Simulation summary

We ran HSE06-D3(BJ)//r²SCAN+rVV10 on the etch step (*Ge)Ge(OH)3 + H2O(g) + NH3(g) → *GeH + Ge(OH)4(g) + NH3(g) (H2O breaking the last Ge-Ge back bond, with NH3 as the proton's relay; once the site has reacted with 2 H2O) on hydrogen-passivated Ge(100)-2×1 surface with one hydrogen atom on each dimer atom (1.28 nm² surface cell) (remark: not checked against measurements) and found that its simultaneous adsorption energy of both reactant molecules (below zero when bound) is -1.02 eV.
We ran RPBE//r²SCAN+rVV10 on the etch step (*Si)Si(OH)3 + H2O(g) + H2O(g) → *SiH + H2O(g) + Si(OH)4(g) (H2O breaking the last Si-Si back bond, with a second H2O as the proton's relay; once the site has reacted with 2 H2O) on (110)-oriented silicon in which every top surface atom carries one H atom (1.25 nm² surface cell) (remark: not checked against measurements) and found that its simultaneous adsorption energy of both reactant molecules (below zero when bound) is -0.45 eV.
We ran r²SCAN+rVV10 on the etch step (*CH2)(*O)2SiF + HF(g) + NH3(g) → (*CH2)(*O)SiF2 + *OH + NH3(g) (HF breaking the Si-O back bond, with NH3 as the proton's relay; CH2 in place of one of the site's O neighbours) on α-cristobalite SiO2(101) at a single-silanol coverage of 4.9 groups/nm² (1.63 nm² surface cell) (remark: not checked against measurements; a proton is already shared or passed in the adsorbed state) and found that its simultaneous adsorption energy of both reactant molecules (below zero when bound) is -1.88 eV.
We ran r²SCAN+rVV10 on the etch step (*N)2SiF2 + HF(g) + H2O(g) → (*N)SiF3 + *NH + H2O(g) (HF breaking the Si-N back bond, with H2O as the proton's relay; once the site has reacted with 1 HF) on amorphous Si3N4 functionalized with NH2 (4.3/nm²) and NH (4.3/nm²) (Si site with initial bond lengths Si-F 1.59, 1.61 Å and Si-N 1.73, 1.75 Å, breaking the 1.73 Å bond, 1.16 nm² cell) (remark: not checked against measurements; a proton is already shared or passed in the adsorbed state; one patch of a glass that a learned potential made; one site of one small amorphous model; the surface is metastable, as it has a lower form) and found that its simultaneous adsorption energy of both reactant molecules (below zero when bound) is -1.33 eV.
We ran RPBE//r²SCAN+rVV10 on the etch step (*GeH)(*Si)2Si(OH) + H2O(g) + H2O(g) → (*GeH)(*Si)Si(OH)2 + *SiH + H2O(g) (H2O breaking the Si-Si back bond, with a second H2O as the proton's relay) on slab of Si0.5Ge0.5(100) with OH and H bonded to the Si and Ge atoms of each dimer, respectively, on alternating sides of the row (attack on the 2.36 Å bond of Si, initial distances to O, Si, Si and Ge of 1.66, 2.35, 2.36 and 2.47 Å respectively, 1.22 nm² slab cell) (remark: not checked against measurements; one random arrangement of the alloy) and found that its simultaneous adsorption energy of both reactant molecules (below zero when bound) is -0.57 eV, its reaction energy from separated reactants to separated products is -0.03 eV, its relative energy of the adsorbed product state (separated reactants = 0) is -0.23 eV and its energy required to desorb the volatile reaction product is 0.21 eV.